compound  method  remark  ΔE per atom for adding monolayer 1 from unstrained bulk metal (< 0 for wetting) [eV]  energy change per atom on transferring metal from its unstrained bulk to monolayer 2 [eV]  energy change per atom on transferring metal from its unstrained bulk to monolayer 3 [eV]  excess surface energy of the monolayer-covered substrate over the bare substrate, bulk-metal reference [J/m2]  per-atom atomization energy of the first adsorbed monolayer, to free atoms and the bare substrate [eV]  energy of the substrate-capped first monolayer relative to the uncapped overlayer, per film atom [eV]
pseudomorphic Mo on Pd(110)  rev-vdW-DF2  the same calculation in r2SCAN+rVV10 missed its lab check on wetting  0.80  0.03  0.35  1.19  5.96  -0.98